DFT results

| formula | space group | functional | result |
|---|---|---|---|
| Al3 Cu1 Ge2 Zr3 | P-62m | DFT (r2SCAN) | NN Cu–Al separation 2.52 Å; NN Al–Ge separation 2.63 Å; NN Zr–Cu separation 2.65 Å |
| Cr2 Na1 O8 Pa1 | I-4m2 | DFT (r2SCAN) | NN Cr–O separation 1.64 Å; NN Pa–O separation 2.16 Å; NN Na–O separation 2.31 Å |
| Al1 Zn1 | P4/nmm | DFT (r2SCAN) | closest Zn–Zn contact distance 2.70 Å; NN Zn–Al separation 2.76 Å |
| Mn1 Si4 Ti1 | P2 | DFT (r2SCAN) | NN Mn–Si separation 2.47 Å; closest Si–Si contact distance 2.48 Å; NN Ti–Si separation 2.52 Å |
| Ga1 Ir1 V2 | Immm | DFT (r2SCAN) | NN Ir–Ga separation 2.56 Å; closest V–V contact distance 2.56 Å |
| Cu3 Ga2 Ni3 | Pmmm | DFT (r2SCAN) | NN Ni–Ga separation 2.47 Å; NN Ni–Cu separation 2.49 Å; closest Cu–Cu contact distance 2.51 Å |
| Hg1 Mo1 O8 S2 | R-3 | r²SCAN+U | NN S–O separation 1.46 Å; NN Mo–O separation 2.12 Å; NN Hg–O separation 2.90 Å |
| Ba2GaGeN | P21/m | r²SCAN+rVV10 | NN Ga–N separation 1.89 Å; NN Ga–Ge separation 2.49 Å; NN Ba–N separation 2.68 Å |
| EuCu4Ga | Cmmm | DFT (r2SCAN) | closest Cu–Cu contact distance 2.52 Å; NN Cu–Ga separation 2.53 Å; NN Eu–Cu separation 2.95 Å |
| Pd2 Rh1 Sc6 | Immm | DFT (r2SCAN) | closest Pd–Pd contact distance 2.56 Å; NN Sc–Pd separation 2.62 Å; NN Sc–Rh separation 2.73 Å |
| Ca1 F6 V1 Zn1 | P-31c | r²SCAN+U | NN Zn–F separation 2.03 Å; NN V–F separation 2.08 Å; NN Ca–F separation 2.28 Å |
| Ba1 Nb1 S3 | P63/mmc | DFT (r2SCAN) | NN Nb–S separation 2.49 Å; NN Ba–S separation 3.46 Å |
| S8 Sc1 Zr4 | R-3m | DFT (r2SCAN) | NN Zr–S separation 2.55 Å; NN Sc–S separation 2.58 Å |
| U4P3Se | Pmmm | DFT (r2SCAN) | NN U–P separation 2.80 Å; NN U–Se separation 2.87 Å |
| Ba4Pd3ThO12 | R-3m | DFT (r2SCAN) | NN Pd–O separation 1.96 Å; NN Th–O separation 2.23 Å; NN Ba–O separation 2.81 Å |
| Ag5 Al1 | P-62m | DFT (r2SCAN) | closest Ag–Ag contact distance 2.80 Å; NN Ag–Al separation 2.86 Å |
| Pt1 Rh1 | R-3m | DFT (r2SCAN) | NN Rh–Pt separation 2.73 Å |
| C8H2O4Cl4 | P21/c | r²SCAN+rVV10 | NN H–O separation 1.01 Å; NN C–O separation 1.22 Å; closest C–C contact distance 1.39 Å; NN C–Cl separation 1.71 Å |
| Nd2Br5 | P21/m | r²SCAN+rVV10 | NN Nd–Br separation 2.95 Å |
| Bi1 C1 Sc3 | Pm-3m | DFT (r2SCAN) | NN Sc–C separation 2.28 Å; NN Sc–Bi separation 3.22 Å |
| Ca1 Fe3 Si2 | P6/mmm | DFT (r2SCAN) | NN Fe–Si separation 2.42 Å; NN Ca–Si separation 2.97 Å |
| La3Fe2Ge7 | Cmmm | DFT (r2SCAN) | NN Fe–Ge separation 2.39 Å; NN La–Ge separation 3.10 Å |
| Br6 Cs2 Mn1 Pd1 | Fm-3m | r²SCAN+U+rVV10 | NN Mn–Br separation 2.65 Å; NN Pd–Br separation 2.67 Å; NN Cs–Br separation 3.76 Å |
| N1 V3 Zn3 | Fd-3m | DFT (r2SCAN) | NN V–N separation 2.03 Å; closest Zn–Zn contact distance 2.39 Å |
| Ba3 Ge4 Sr3 | Amm2 | DFT (r2SCAN) | closest Ge–Ge contact distance 2.51 Å; NN Sr–Ge separation 3.32 Å; NN Ba–Ge separation 3.45 Å |
| Cu1 Ge2 O6 Zn1 | C2/c | r²SCAN+U | NN Ge–O separation 1.73 Å; NN Cu–O separation 1.91 Å; NN Zn–O separation 2.04 Å |
| Ce2Tc2Si2C | C2/m | DFT (r2SCAN) | NN Tc–C separation 1.92 Å; NN Tc–Si separation 2.43 Å; NN Ce–C separation 2.72 Å |
| C11H9N5O8 | Cc | r²SCAN+rVV10 | closest C–C contact distance 1.37 Å |
| Ag1 Hg2 O4 P1 | Pbam | DFT (r2SCAN) | NN P–O separation 1.54 Å; NN Hg–O separation 2.26 Å; NN Ag–O separation 2.30 Å |
| Cr2 Sb1 Se6 Tl3 | C2/m | r²SCAN+rVV10 | NN Cr–Se separation 2.57 Å; NN Sb–Se separation 2.80 Å; NN Tl–Se separation 3.16 Å |
| Sr3AuI3 | P21/m | r²SCAN+rVV10 | NN Sr–Au separation 3.09 Å; NN Sr–I separation 3.26 Å |
| GdGePO | R-3m | r²SCAN+rVV10 | NN Gd–O separation 2.26 Å; NN Ge–P separation 2.49 Å |